DFT results

Compound	Symmetry	System	Method	Remark	Result
LiNbO3-type TiMgO3	R3c	-	the study of doping limits (r2SCAN+rVV10, against HSE06's band edges)	-	E_F − E_V at the p-type doping limit 2.19 eV; E_C − E_F at the n-type doping limit 0.49 eV
tetragonal SnRb2Te5	I4/mcm	(100) face	r2SCAN+rVV10	-	ionization potential (IP) 4.92 eV
rhombohedral Mn3C2	R-3c	F in an interstitial position (F_{i})	r2SCAN meta-GGA	-	change in cell volume induced by one extra fluorine atom 9.1 Å3; total magnetic moment of the cell with one extra F atom relative to the pristine cell 1.56 μB
CrTa2O6	P42/mnm	-	r2SCAN meta-GGA	-	net magnetic moment μ 0.00 μB/atom
orthorhombic InNiMg	Fddd	(111) face, no spin	DFT (PBEsol)	-	WF 4.13 eV
orthorhombic ZnPtCa	Cmcm	-	r2SCAN meta-GGA	-	net magnetic moment μ 0.00 μB/atom
Gd2Re3Os	P63/mmc	-	r2SCAN meta-GGA	-	net magnetic moment μ 2.26 μB/atom
clinopyroxene ZnSiO3	C2/c	-	r2SCAN meta-GGA	-	elongation of the Wulff shape 1.42; flatness of the Wulff polyhedron 1.18; dominant facet family's share of the equilibrium crystal shape (ECS) area 24 %; Wulff-averaged surface energy 1.08 J m⁻²; formation energy E_f of 5 nm NPs -2.364 eV atom⁻¹; Wulff shape sphericity Ψ 0.909
trigonal Te	-	Na in an interstitial position (Na_{i})	a hydrogen-like model (on r2SCAN+rVV10's band mass)	a hydrogen-like estimate	donor ionisation energy (E_C − E_D) 0.00 eV; ionization energy of the deepest defect level, measured from the nearer band edge 0.00 eV
triclinic Fe7InP8O32	P1	(001) face	r2SCAN+U	-	surface energy σ 0.62 J m⁻²
rhombohedral MoVO2	R-3m	-	r2SCAN meta-GGA	-	formation energy -1.75 eV atom⁻¹
rhombohedral Pt2La3	R-3	(10-11) face	r2SCAN meta-GGA	-	WF 2.91 eV